First-principles data

With DFT (r2SCAN), we obtain for the erbium ruthenium germanide Er3Ru2Ge3 (#63) a shear modulus of 63.7 GPa, a Young's modulus of 161 GPa, a Poisson ratio of 0.27, a density of 9.83 g/cm³, a hydrostatic bulk modulus of 115 GPa and a universal anisotropy index of 0.15.
Calculations on RaPaO2N (#123) with DFT (r2SCAN) yield a hole mass (in the ab plane) of 3.4 m_e and a hole mass (along c) of 0.38 m_e.